Calculated properties

According to DFT (PBEsol), Nb4 S8 V1 (space group P63/mmc) has an electronic DOS in a window of about ±0.4 eV centered on the Fermi energy of 0.309 states/eV per atom, a DOS spin polarization near E_F of 39.24 % and a maximum spin magnetic moment on a single atom of 1.397 μ_B.
At the CHGNet 0.3.0 (machine-learned potential) level, Al3 Co1 Cu1 (space group I4mm) ((001)-plane biaxial strain: -2%) shows a mean atomic volume of 13.1 A^3/atom.
According to DFT (PBEsol), HfZrWMo3 (space group R3m) (+3% biaxial strain in the (0001) plane, other dimensions held) has an electronic DOS in a window of about ±0.2 eV centered on the Fermi energy of 0.532 states/eV per atom, an E_strained − E_unstrained of 43.76 meV atom⁻¹ and an average in-plane normal stress (+ tensile, − compressive) of 12.29 GPa.
At the DFT-LDA level, Ga1 In1 Sb2 (space group P3m1) shows a lattice parameter a of 4.410 angstrom, a c of 7.293 angstrom, a mass per unit volume of 5.788 g/cc, an average nearest-neighbour interatomic distance of 2.673 angstrom, a minimum first-shell distance around Sb of 2.634 angstrom and a longest Sb–neighbour distance in the first coordination sphere of 2.797 angstrom.